DFT results

Q: What does PBE0-D3(BJ) give for gaseous Sb(CF3)Cl2?
A: The Sb-C bond length (central atom to ligand) is 2.233 Å, the Sb-Cl bond length (central atom to ligand) is 2.330 Å, the IAO charge on the central Sb is 0.94 e and the atoms-in-molecules (AIM) charge of the central Sb atom is 1.47 e.

Q: What does ωB97X-D3(BJ) give for gaseous Sb(CF3)2⁻ (singlet, anion of: bis(trifluoromethyl)antimony)?
A: The distance from the antimony centre to a ligand carbon atom is 2.208 Å and the θ(C–Sb–C) is 91 deg.

Q: What does PBE0-D3(BJ) give for gaseous SbMe3?
A: The Sb-C bond length (central atom to ligand) is 2.156 Å, the IAO charge on the central Sb is 0.74 e and the atoms-in-molecules (AIM) charge of the central Sb atom is 1.08 e.